First-principles data

r2SCAN ΔSCF gives a Ga atom (neighbours O at 1.85, 1.86, 1.86 and 1.87 Å; nearest metal Zn at 2.99 Å) in amorphous InGaZnO4 quenched at 3 K/ps (defect-free, melt-quenched sample 8) (remark: not checked against measurements; a learned potential made the glass) a ΔEB(Ga 2p) with respect to the pristine-film Ga average of 0.01 eV.